formula, case, method, remark, result
gas-phase dissociation InCpMe⁺ → InMe + Cp⁺, -, ωB97M-V//ωB97X-D3(BJ), not checked against measurements, dissociation energy at 0 K 3.69 eV
vacuum-separated ZrO2 (001) slab containing 8 cation planes and constructed from the non-centrosymmetric orthorhombic structure (space group Pca2_1), "polar direction c, 27 Å² surface cell with 1 F⁻ attached to the positive face and 1 O exchanged for F on the negative face", r²SCAN+rVV10, not checked against measurements, mean bond length of F bound to 2 cations (at the polarization's positive face) 2.25 Å; mean Bader charge of F bound to 2 cations (at the polarization's positive face) -0.79 e; mean bond length of O bound to 2 cations (at the polarization's positive face) 2.02 Å; mean Bader charge of O bound to 2 cations (at the polarization's positive face) -1.29 e; mean bond length of O bound to 3 cations (at the polarization's positive face) 2.17 Å; mean Bader charge of O bound to 3 cations (at the polarization's positive face) -1.26 e
lone molybdenum adatom on a pseudomorphic Au monolayer film on Ru(0001), -, transition-state theory on PBEsol with r²SCAN+rVV10's prefactor, "not checked against measurements; the added element's arrangement is assumed; only a scale, as the barrier is under 3 kT", rate per path of hopping in the easiest direction (25 °C) 2.7e+11 s⁻¹; rate per path of hopping in the easiest direction (100 °C) 3.7e+11 s⁻¹; rate per path of hopping in the easiest direction (250 °C) 5.3e+11 s⁻¹; rate per path of hopping in the easiest direction (400 °C) 6.4e+11 s⁻¹
"Hf0.5Zr0.5O2 (polar orthorhombic, No. 29) doped with In and Ta on 12.5% and 12.5% of the cation sites respectively", "fully relaxed (zero stress), one Hf12Zr12In4Ta4O64 SQS realization, single ferroelectric domain, Voigt axes 1 ∥ long lattice vector and 3 ∥ P counted from fluorite", HSE06, not checked against measurements, elastic constant C44 89 GPa; elastic constant C55 73 GPa; elastic constant C66 116 GPa